Simulation summary

## Hf2Rh3Pd3 (space group Pmmm)
r²SCAN results
log moment slope with log volume: 5.67
hydrostatic bulk modulus: 212 GPa

## tetragonal Ni₄Rh₃Cu (space group No. 139)
r²SCAN results
mean interband ε2 from 800 to 2500 nm: 76

## monoclinic Ba(VO)₂(PO₄)₂ (space group No. 14)
r2SCAN+U results
field gradient Vzz (Ba): -9.23 ×10²¹ V/m²
field gradient's asymmetry (Ba): 0.91
quadrupole coupling size (Ba): 52.6 MHz
highest NQR line (Ba): 29.8 MHz

## monoclinic RhIrTe₄ (space group No. 10)
r2SCAN+rVV10 results
states at the Fermi level: 0.55 per eV per atom